First-principles data

When P63/mmc MnBi(10-10) on F-43m TiPtSn(110) is calculated with r2SCAN+rVV10 (remark: this method failed a lab check: work of separation), the ideal work of separation (W_sep) is 2.15 J/m^2. We ran DFT-r2SCAN on NiSi(001)/Si(001) interface with N substituted for Si (at a coverage of 1.12 × 10¹⁴ atoms cm⁻²) (remark: another sort of site lies lower; a nearly equal site gives another shift; the contact is strongly strained; the reference site may not be converged; an idealized interface; this method failed its lab check) and found that its solute segregation energy ΔE_seg referenced to a bulk-like site in Si is -2.33 eV, its E_seg (relative to bulk NiSi) is -4.07 eV and its relative solute energy in bulk NiSi (solute in bulk Si taken as zero) is 1.74 eV. When I4/mcm Mo2B(001) on Cmc21 BaMgF4(010) is calculated with r2SCAN+rVV10, the shortest interatomic distance across the interface is 2.27 Å and the interface dipole (ID) is 1.99 eV. When Te in place of N at the interface of TiN(111) on GaN(10-10) (0.76×10¹⁴ per cm²) is calculated with DFT-r2SCAN (remark: includes band bending; an idealized interface; this method failed its lab check on Si and Ge), the ΔΦBn (doped − undoped) is -0.30 eV.